Simulation summary

[r²SCAN+rVV10] Ge4SeS3 (P-1), P on Se's site, an ordered alloy: distance from the P atom to its nearest neighbour, Ge (charge 0) = 2.38 Å, displacement of the P atom from the lattice site (charge 0) = 0.12 Å, distance from the P atom to its nearest neighbour, Ge (charge -1) = 2.43 Å, displacement of the P atom from the lattice site (charge -1) = 0.05 Å